First-principles data

According to HSE06 hybrid DFT, a Si dangling bond (backed by three Si) near the interface of HfO2/SiO2 on Si(001) (0.6 Å into the Si from interface 4, the lower (001) face of Si against SiO2, total charge 0, reaction: Si• + NH3 → Si-NH2 + H) (remark: one path at one site in one model; the bonds that change differ from those named; the released atom ends up bonded, not free; the products have a lower arrangement; not checked against measurements) has an energy of the final state relative to the neutral dangling bond alone and NH3 in the gas of 1.10 eV.